DFT results

1. Ti2PdSi2 (titanium palladium silicide) [P4/mbm, no. 127]: r²SCAN (remark: doubtful) ρab (phonon-limited, 300 K) 51.79 micro-ohm cm, phonon contribution to the c-axis resistivity at 300 K 86.57 micro-ohm cm, electron-phonon coupling constant λ 0.275, 300 K electron mean free path 5.107 nm
2. LiAs3 (lithium arsenide) [C2/m, no. 12]: r²SCAN d_avg (As site to first-shell neighbours) 2.576 Å
3. In2AlGaAs2Sb2 [Pm, no. 6]: SG4 ΘD (elastic) 244.7 K
4. LaAuS3 (lanthanum gold sulfide) [P21/m, no. 11]: r²SCAN max. Γ phonon freq. (computed cell) 351.4 1/cm
5. CuGePS [R3m]: SevenNet-0 (machine-learned potential) mean atomic volume 19.3 Å3/atom
6. In2S (indium sulfide) [Cmcm, no. 63], -4.5% biaxial (001) strain at constant perpendicular cell length: PET-OMat-S (machine-learned potential) energy difference ΔE with respect to the unstrained lattice 31.07 meV atom⁻¹, mean biaxial stress (tension positive) -5.067 GPa
7. BaHfAs2O8 [C2/m, no. 12], lattice parameters set to BaHfP2O8 values: r2SCAN+D3(BJ) direction-averaged optical dielectric constant 3.111, long-wavelength index of refraction (isotropic average) 1.764
8. CsRbSeF6 [P3m1, no. 156]: GGA-PBEsol GH 9.40 GPa, aggregate Young's modulus Y (VRH) 24.43 GPa, Hill-averaged Poisson ratio 0.300, polycrystalline longitudinal elastic wave velocity vl 2.787 km s⁻¹, vt (polycrystal) 1.489 km s⁻¹
9. HgInSe (mercury indium selenide) [P-6m2, no. 187]: GGA-PBEsol formation energy -0.21 eV per atom
10. InGa4P5 [Imm2]: PET-MAD-S 1.6+D3(BJ) (machine-learned potential) mean atomic volume 20.9 Å3/atom
11. Mg2SnSiAs4 [I-4, no. 82]: HSE calculated Eg 1.84 eV
12. Ag2Sc2S3Se [C2], +2% biaxial strain in the (001) plane, other dimensions held: r²SCAN calculated Eg 2.03 eV
13. CaMg2P2 (calcium magnesium phosphide) [P-3m1, no. 164]: PET-MAD-S 1.6 (machine-learned potential) bulk modulus B 56 GPa
14. Cu2Al [C2/m]: PET-MAD-S 1.6 (machine-learned potential) (remark: without LO-TO splitting) highest Γ-point phonon frequency 335 1/cm
15. MgCdZn2O4 (magnesium cadmium zinc oxide) [P-42m, no. 111]: HSE calculated Eg 2.42 eV
16. CsRbH2Cl4 [I422, no. 97]: PBEsol+D3(BJ) direction-averaged optical dielectric constant 2.508, long-wavelength index of refraction (isotropic average) 1.584, signed birefringence (nε − nω) -0.105, lowest zone-centre optic mode frequency (negative when imaginary) 35.04 1/cm
17. PdCu6Ge (palladium copper germanide) [P-6m2, no. 187]: HISS calculated Eg 0.00 eV
18. SrV2O6 (strontium vanadium oxide) [C2/m, no. 12], under 2 GPa: GGA-PBEsol static k value 24.7
19. MgMnNi4Au2N2 [I4/mmm, no. 139], -2% equibiaxial strain in (100): LDA (remark: not the ground state) density of states within about 0.2 eV of the Fermi energy 0.536 states/eV per atom, spin polarization near EF -2.04 %, highest spin moment of any atom 2.936 μB
20. RbLiCdTe2 (rubidium lithium cadmium telluride) [I-4m2, no. 119]: r²SCAN average electron effective mass 0.19 m0
21. Fe-Be compound FeBe3 [P4/mmm, no. 123], -1.6% [110] uniaxial strain: MACE-MPA-0 (machine-learned potential) (remark: not the ground state) mean atomic volume 8.1 Å3/atom
22. Ga2Si2O7 [C2/m, no. 12]: SevenNet-l3i5 (machine-learned potential) formation energy -2.29 eV per atom
23. MgHgS2 (magnesium mercury sulfide) [C2/m, no. 12]: r2SCAN0 calculated Eg 3.51 eV
24. Al4NP2As [Pmm2, no. 25]: r²SCAN (remark: without LO-TO splitting) highest Γ-point phonon frequency 540 1/cm
25. Na2CdSnO4 (sodium cadmium tin oxide) [I-4, no. 82]: r2SCAN+D3(BJ)-ATM direction-averaged optical dielectric constant 3.314, long-wavelength index of refraction (isotropic average) 1.820, signed birefringence (nε − nω) 0.067
26. Ba3Lu2O7 (barium lutetium oxide) [I4/mmm, no. 139], -1% equibiaxial strain in (110): MACE-MPA-0 (machine-learned potential) (remark: without LO-TO splitting) highest Γ-point phonon frequency 542 1/cm
27. Ba2AlNbO6 (barium aluminum niobium oxide) [Fm-3m, no. 225], -1.2% [111] uniaxial strain: HSE calculated Eg 4.45 eV
28. ZnCd3In2P2N8 [P1, no. 1]: WC average electron effective mass 0.21 m0
29. Li2CaI4 (lithium calcium iodide) [C2/m, no. 12]: rev-vdW-DF2 formation energy -1.66 eV per atom
30. In3GaP3As [Pm, no. 6], -2.25% biaxial (001) strain at constant perpendicular cell length: r²SCAN energy difference ΔE with respect to the unstrained lattice 13.64 meV atom⁻¹, mean biaxial stress (tension positive) -4.082 GPa
31. Mg-Cu-Al compound MgCuAl [Imma, no. 74]: HISS density of states within about 0.4 eV of the Fermi energy 0.202 states/eV per atom
32. CuCdInS3 (copper cadmium indium sulfide) [Cm, no. 8]: TASK calculated Eg 0.84 eV